[r2SCAN+SOC] TaNb7P8 (Cmm2), neutral Ta-on-Nb antisite (site 3 of 4), 32-atom cell: density of electronic states g(E) within roughly 0.4 eV on either side of the Fermi level = 0.217 states/eV per atom
[r2SCAN meta-GGA] chalcopyrite ZnSnAs2 (I-42d, #122), Mg-for-Zn substitution (Mg(Zn)), site fraction 1/8: energy of substitution = -0.53 eV
[HSE12s] CoAg7 (Fmmm, #69): magnetic moment per atom = 0.25 μB/atom
[HSE06 hybrid DFT] CsKSb3 (Fmmm), Rb substituting for K, 1 in 6: theoretical widest gap in the density of states around EF = 0.326 eV, theoretical occupied-unoccupied gap = 0.326 eV
[HSE06 hybrid DFT] LaPdGa (10-10) (P-62m, #189), film thickness 18.6 Å: theoretical electronic band gap = 0.00 eV
[r2SCAN meta-GGA] CsC2N5 (C2/c, #15): unit cell dimension a = 8.423 Å, cell length b = 11.10 Å, unit cell dimension c = 6.902 Å
[PBEsol+DMFT] Fe8Al7Pt (Fd-3m, #227), far configuration: largest long-lived d-shell local moment in the paramagnetic state = 0.878 μ_B, maximum equal-time d-shell moment = 1.826 μ_B
[DFT (PBEsol)] LaAsP (P21/c): shear modulus (VRH average) = 41.84 GPa, polycrystalline Young's modulus (Hill) = 104.5 GPa, Poisson's ratio (Voigt–Reuss–Hill average) = 0.249